Calculated properties

At the rev-vdW-DF2 level, the reaction HF* + O* → OH* + F* on Pt(111) shows a F-H bond length in the transition state (breaking bond) of 1.08 Å, a r(H···O) of the newly forming bond in the transition structure of 1.33 Å, a transition-state imaginary-mode wavenumber with immobile slab atoms, sign dropped of 258 cm⁻¹, a q_ads(TS), net Bader charge of -0.82 e and a zero-point vibrational energy correction to the forward reaction barrier of -0.01 eV.